First-principles data

At the r2SCAN level, Cs2Zr(IO3)6 (No. 148) shows an electron occupation of the 5p subshell per cesium atom of 6.0, a cesium 5p band centre (filled states only, valence band top at zero) of -5.53 eV, an electron occupation of the 4d subshell per zirconium atom of 1.8, a zirconium 4d band centre (filled states only, valence band top at zero) of -3.66 eV, an electron occupation of the 5p subshell per iodine atom of 2.2 and an iodine 5p band centre (filled states only, valence band top at zero) of -4.90 eV. According to r2SCAN, Gd2UN4 (gadolinium uranium nitride) (No. 55) has an electron occupation of the 5f subshell per uranium atom of 2.6, a uranium 5f band centre (filled states only, valence band top at zero) of -1.52 eV, an electron occupation of the 2p subshell per nitrogen atom of 3.8 and a nitrogen 2p band centre (filled states only, valence band top at zero) of -2.17 eV. At the r2SCAN+rVV10 level, Pb3As2Te2S4 (R-3m) shows an electron occupation of the 6s subshell per lead atom of 1.9, a lead 6s band centre (filled states only, valence band top at zero) of -7.35 eV, an electron occupation of the 6p subshell per lead atom of 1.6, an electron occupation of the 4s subshell per arsenic atom of 1.9, an arsenic 4s band centre (filled states only, valence band top at zero) of -10.58 eV and an electron occupation of the 4p subshell per arsenic atom of 2.8. According to r2SCAN+U, vanadium dioxide(B) (No. 12) has an electron occupation of the 3d subshell per vanadium atom of 3.0, a centre of gravity of the occupied V 3d states with respect to the Fermi energy of -4.08 eV, an electron occupation of the 2p subshell per oxygen atom of 4.8 and a centre of gravity of the occupied O 2p states with respect to the Fermi energy of -4.61 eV. According to r2SCAN+rVV10, C6H2Cl3OTl (No. 15) has an electron occupation of the 2p subshell per carbon atom of 2.6, a carbon 2p band centre (filled states only, valence band top at zero) of -5.50 eV, an electron occupation of the 2p subshell per oxygen atom of 4.7, an oxygen 2p band centre (filled states only, valence band top at zero) of -3.83 eV, an electron occupation of the 3p subshell per chlorine atom of 5.0 and a chlorine 3p band centre (filled states only, valence band top at zero) of -3.96 eV. According to r2SCAN, RbTlHg2F8 (rubidium thallium mercury fluoride) (No. 10) has an electron occupation of the 4p subshell per rubidium atom of 6.0, a rubidium 4p band centre (filled states only, valence band top at zero) of -6.78 eV, an electron occupation of the 6s subshell per thallium atom of 0.7, a thallium 6s band centre (filled states only, valence band top at zero) of -5.03 eV, an electron occupation of the 6p subshell per thallium atom of 0.5 and a thallium 6p band centre (filled states only, valence band top at zero) of -2.97 eV. According to r2SCAN, intermetallic HfCoSn (No. 189) has an electron occupation of the 5d subshell per hafnium atom of 3.2, a centre of gravity of the occupied Hf 5d states with respect to the Fermi energy of -2.66 eV, an electron occupation of the 3d subshell per cobalt atom of 7.9, a centre of gravity of the occupied Co 3d states with respect to the Fermi energy of -2.11 eV, an electron occupation of the 5s subshell per tin atom of 1.3 and a centre of gravity of the occupied Sn 5s states with respect to the Fermi energy of -8.59 eV. At the r2SCAN level, ScMoB2 (scandium molybdenum boride) (No. 26) shows an electron occupation of the 3d subshell per scandium atom of 1.9, a centre of gravity of the occupied Sc 3d states with respect to the Fermi energy of -2.16 eV, an electron occupation of the 4d subshell per molybdenum atom of 5.1, a centre of gravity of the occupied Mo 4d states with respect to the Fermi energy of -2.46 eV, an electron occupation of the 2p subshell per boron atom of 2.5 and a centre of gravity of the occupied B 2p states with respect to the Fermi energy of -3.71 eV. According to r2SCAN, intermetallic RhPtZn3Sn2 (No. 194) has an electron occupation of the 4d subshell per rhodium atom of 8.8, a centre of gravity of the occupied Rh 4d states with respect to the Fermi energy of -2.55 eV, an electron occupation of the 5d subshell per platinum atom of 9.1, a centre of gravity of the occupied Pt 5d states with respect to the Fermi energy of -3.82 eV, an electron occupation of the 3d subshell per zinc atom of 10 and a centre of gravity of the occupied Zn 3d states with respect to the Fermi energy of -7.51 eV. According to r2SCAN, intermetallic SrY2Ni4Ga2 (No. 12) has an electron occupation of the 4p subshell per gallium atom of 2.8 and a centre of gravity of the occupied Ga 4p states with respect to the Fermi energy of -2.69 eV. At the r2SCAN+U level, Na2V(SO4)F3 (P-1) shows an electron occupation of the 3d subshell per vanadium atom of 3.0, a vanadium 3d band centre (filled states only, valence band top at zero) of -2.33 eV, an electron occupation of the 3p subshell per sulfur atom of 1.2, a sulfur 3p band centre (filled states only, valence band top at zero) of -7.53 eV, an electron occupation of the 2p subshell per oxygen atom of 4.9 and an oxygen 2p band centre (filled states only, valence band top at zero) of -4.26 eV. At the r2SCAN+rVV10 level, Cs2N2Br (No. 12) shows an electron occupation of the 5p subshell per cesium atom of 6.0, a cesium 5p band centre (filled states only, valence band top at zero) of -10.17 eV, an electron occupation of the 2p subshell per nitrogen atom of 3.4, a nitrogen 2p band centre (filled states only, valence band top at zero) of -7.41 eV, an electron occupation of the 4p subshell per bromine atom of 5.8 and a bromine 4p band centre (filled states only, valence band top at zero) of -4.16 eV. According to r2SCAN, NiV3S6 (nickel vanadium sulfide) (No. 2) has an electron occupation of the 3d subshell per nickel atom of 8.5, a centre of gravity of the occupied Ni 3d states with respect to the Fermi energy of -2.66 eV, an electron occupation of the 3d subshell per vanadium atom of 3.7, a centre of gravity of the occupied V 3d states with respect to the Fermi energy of -2.54 eV, an electron occupation of the 3p subshell per sulfur atom of 4.6 and a centre of gravity of the occupied S 3p states with respect to the Fermi energy of -3.76 eV. According to r2SCAN, intermetallic Nb2FePdSn2 (No. 122) has an electron occupation of the 5s subshell per tin atom of 1.3, a tin 5s band centre (filled states only, valence band top at zero) of -7.90 eV, an electron occupation of the 5p subshell per tin atom of 2.9 and a tin 5p band centre (filled states only, valence band top at zero) of -2.82 eV. According to r2SCAN+rVV10, C19H18ClNO (P-1) has an electron occupation of the 2p subshell per nitrogen atom of 3.4, a nitrogen 2p band centre (filled states only, valence band top at zero) of -7.11 eV, an electron occupation of the 3p subshell per chlorine atom of 5.7 and a chlorine 3p band centre (filled states only, valence band top at zero) of -0.73 eV. According to r2SCAN, Cs2AgPdF6 (cesium silver palladium fluoride) (No. 225) has an electron occupation of the 2p subshell per fluorine atom of 5.7 and a centre of gravity of the occupied F 2p states with respect to the Fermi energy of -4.16 eV. According to r2SCAN+rVV10, C12H12Cl4N2O2Pu (No. 2) has an electron occupation of the 2p subshell per nitrogen atom of 3.4, a nitrogen 2p band centre (filled states only, valence band top at zero) of -6.70 eV, an electron occupation of the 1s subshell per hydrogen atom of 0.6, a hydrogen 1s band centre (filled states only, valence band top at zero) of -5.98 eV, an electron occupation of the 6d subshell per plutonium atom of 1.6 and a plutonium 6d band centre (filled states only, valence band top at zero) of -3.06 eV. At the r2SCAN+rVV10 level, Ba5Bi2P (Pnma) shows an electron occupation of the 3p subshell per phosphorus atom of 4.9 and a phosphorus 3p band centre (filled states only, valence band top at zero) of -2.23 eV. At the r2SCAN+rVV10 level, Pd(SO4)2 (C2/m) shows an electron occupation of the 4d subshell per palladium atom of 8.0, a palladium 4d band centre (filled states only, valence band top at zero) of -3.44 eV, an electron occupation of the 3p subshell per sulfur atom of 1.3, a sulfur 3p band centre (filled states only, valence band top at zero) of -6.25 eV, an electron occupation of the 2p subshell per oxygen atom of 4.7 and an oxygen 2p band centre (filled states only, valence band top at zero) of -3.24 eV. At the r2SCAN+rVV10 level, La2HCl3 (C2/m) shows an electron occupation of the 5d subshell per lanthanum atom of 1.8, a lanthanum 5d band centre (filled states only, valence band top at zero) of -3.61 eV, an electron occupation of the 4f subshell per lanthanum atom of 0.2, a lanthanum 4f band centre (filled states only, valence band top at zero) of -3.00 eV, an electron occupation of the 1s subshell per hydrogen atom of 1.1 and a hydrogen 1s band centre (filled states only, valence band top at zero) of -4.79 eV. At the r2SCAN level, Pd4AlSi (Pnma) shows an electron occupation of the 4d subshell per palladium atom of 9.3, a centre of gravity of the occupied Pd 4d states with respect to the Fermi energy of -3.41 eV, an electron occupation of the 3p subshell per aluminum atom of 2.1, a centre of gravity of the occupied Al 3p states with respect to the Fermi energy of -3.65 eV, an electron occupation of the 3p subshell per silicon atom of 2.6 and a centre of gravity of the occupied Si 3p states with respect to the Fermi energy of -4.35 eV. According to r2SCAN, intermetallic CaYPt4In2 (No. 187) has an electron occupation of the 5p subshell per indium atom of 2.1 and a centre of gravity of the occupied In 5p states with respect to the Fermi energy of -3.49 eV. At the r2SCAN+rVV10 level, Ni2SnTe3 (nickel tin telluride) (No. 164) shows an electron occupation of the 3d subshell per nickel atom of 8.9, a centre of gravity of the occupied Ni 3d states with respect to the Fermi energy of -2.48 eV, an electron occupation of the 5s subshell per tin atom of 1.8, a centre of gravity of the occupied Sn 5s states with respect to the Fermi energy of -7.04 eV, an electron occupation of the 5p subshell per tin atom of 2.4 and a centre of gravity of the occupied Sn 5p states with respect to the Fermi energy of -3.32 eV. According to r2SCAN+rVV10, Na3Ce2NpTe6 (sodium cerium neptunium telluride) (No. 12) has an electron occupation of the 5d subshell per cerium atom of 1.8, an electron occupation of the 4f subshell per cerium atom of 1.2, a cerium 4f band centre (filled states only, valence band top at zero) of -0.17 eV, an electron occupation of the 6d subshell per neptunium atom of 2.0, an electron occupation of the 5f subshell per neptunium atom of 4.2 and a neptunium 5f band centre (filled states only, valence band top at zero) of -0.83 eV. According to r2SCAN+rVV10, InTaS2 (indium tantalum sulfide) (No. 194) has an electron occupation of the 5s subshell per indium atom of 1.5, a centre of gravity of the occupied In 5s states with respect to the Fermi energy of -4.24 eV, an electron occupation of the 5p subshell per indium atom of 1.3, an electron occupation of the 5d subshell per tantalum atom of 4.0, an electron occupation of the 3p subshell per sulfur atom of 4.5 and a centre of gravity of the occupied S 3p states with respect to the Fermi energy of -4.05 eV. At the r2SCAN level, Ta2RhIrGe2 (tantalum rhodium iridium germanide) (No. 6) shows an electron occupation of the 5d subshell per tantalum atom of 3.8, a tantalum 5d band centre (filled states only, valence band top at zero) of -2.27 eV, an electron occupation of the 4d subshell per rhodium atom of 8.2, a rhodium 4d band centre (filled states only, valence band top at zero) of -3.18 eV, an electron occupation of the 5d subshell per iridium atom of 7.9 and an iridium 5d band centre (filled states only, valence band top at zero) of -3.33 eV. At the r2SCAN+rVV10 level, C4H8N2O6U (No. 15) shows an electron occupation of the 5f subshell per uranium atom of 2.6, a uranium 5f band centre (filled states only, valence band top at zero) of -2.43 eV, an electron occupation of the 2p subshell per carbon atom of 2.5, a carbon 2p band centre (filled states only, valence band top at zero) of -5.27 eV, an electron occupation of the 2p subshell per oxygen atom of 4.4 and an oxygen 2p band centre (filled states only, valence band top at zero) of -3.51 eV. According to r2SCAN, Cr6CN2 (No. 162) has an electron occupation of the 3d subshell per chromium atom of 4.8, a centre of gravity of the occupied Cr 3d states with respect to the Fermi energy of -2.38 eV, an electron occupation of the 2p subshell per carbon atom of 3.4, a centre of gravity of the occupied C 2p states with respect to the Fermi energy of -4.75 eV, an electron occupation of the 2p subshell per nitrogen atom of 4.1 and a centre of gravity of the occupied N 2p states with respect to the Fermi energy of -6.17 eV. At the r2SCAN level, Ba3Mg7In2 (P2/m) shows an electron occupation of the 5p subshell per barium atom of 6.0, a centre of gravity of the occupied Ba 5p states with respect to the Fermi energy of -14.07 eV, an electron occupation of the 5s subshell per indium atom of 1.7, a centre of gravity of the occupied In 5s states with respect to the Fermi energy of -5.37 eV, an electron occupation of the 5p subshell per indium atom of 3.7 and a centre of gravity of the occupied In 5p states with respect to the Fermi energy of -1.58 eV. At the r2SCAN level, Na3(HSO4)(SO4) (No. 14) shows an electron occupation of the 1s subshell per hydrogen atom of 0.4, a hydrogen 1s band centre (filled states only, valence band top at zero) of -8.78 eV, an electron occupation of the 3p subshell per sulfur atom of 1.2, a sulfur 3p band centre (filled states only, valence band top at zero) of -5.98 eV, an electron occupation of the 2p subshell per oxygen atom of 4.9 and an oxygen 2p band centre (filled states only, valence band top at zero) of -2.79 eV. At the r2SCAN level, YPt4In (F-43m) shows an electron occupation of the 4d subshell per yttrium atom of 2.1, a centre of gravity of the occupied Y 4d states with respect to the Fermi energy of -3.47 eV, an electron occupation of the 5d subshell per platinum atom of 9.0, a centre of gravity of the occupied Pt 5d states with respect to the Fermi energy of -3.54 eV, an electron occupation of the 5s subshell per indium atom of 1.3 and a centre of gravity of the occupied In 5s states with respect to the Fermi energy of -5.64 eV. According to r2SCAN, CaAu8Sb3 (calcium gold antimonide) (No. 1) has an electron occupation of the 5d subshell per gold atom of 9.7, a centre of gravity of the occupied Au 5d states with respect to the Fermi energy of -4.61 eV, an electron occupation of the 5s subshell per antimony atom of 1.9, a centre of gravity of the occupied Sb 5s states with respect to the Fermi energy of -9.20 eV, an electron occupation of the 5p subshell per antimony atom of 3.4 and a centre of gravity of the occupied Sb 5p states with respect to the Fermi energy of -3.65 eV.